Crystal & Space group & Functional & Unscreened plasma frequency [eV] & Square root of the mean-square Fermi velocity [×10⁵ m/s] & Figure of merit ρ0λ [×10⁻¹⁶ Ω m²] & Smallest intraband plasma frequency [eV] & Maximum Drude plasma frequency [eV] & ρ0λ along the best axis [×10⁻¹⁶ Ω m²] \\
\hline
orthorhombic CeZn2 & Imma, no. 74 & r2SCAN & 2.66 & 2.35 & 18.2 & 2.57 & 2.71 & 17.4 \\
tetragonal CaPdGa2Al4 & P4/mmm, no. 123 & r2SCAN & 5.34 & 8.71 & 15.8 & 4.67 & 5.65 & 14.3 \\